First-principles data

alpha-Al2O3 [R-3c], Re on Al's site, net spin 1 μB at charge -1 and 0 μB at charge -2 by hybrid DFT (HSE06) (remark: such energies were too low in their lab check) => vertical photoionization energy (electron release from charge -2) 2.20 eV, vertical emission energy if radiative (hole capture at charge -2) 5.91 eV
alpha-quartz SiO<sub>2</sub> [P3<sub>2</sub>21, No. 154], pair made of a zirconium-for-silicon substitution and a germanium-for-silicon substitution (ZrSi–GeSi), total magnetic moment 0 μB for q = 0 and 1 μB for q = -1 by HISS (remark: the same atoms are lower as another defect; the pair isn't bound at some charges; such values missed their lab check) => vertical photoionization energy (electron release from charge -1) 4.68 eV, vertical emission energy if radiative (hole capture at charge -1) 4.29 eV
4H-SiC, pair made of the fluorine interstitial and a silicon-on-carbon antisite (F<sub>i</sub>–Si<sub>C</sub>), h configuration on the C sublattice, M(q = +1) = 0 μ_B, M(q = 0) = 1 μ_B, with the q = +1 state metastable by DFT (r2SCAN) (remark: one charge is never the lowest (negative U); such energies were too low in their lab check) => vertical photoionization energy (electron release from charge 0) 2.51 eV, vertical emission energy if radiative (hole capture at charge 0) 0.10 eV
rutile (TiO<sub>2</sub>), iridium-for-titanium substitution (IrTi), total magnetic moment 3 μB for q = +2 and 2 μB for q = +1 by DFT (r2SCAN) (remark: depends on the cell's size; the host also self-traps holes; such energies were too low in their lab check) => vertical photoionization energy (hole release from charge +2) 1.30 eV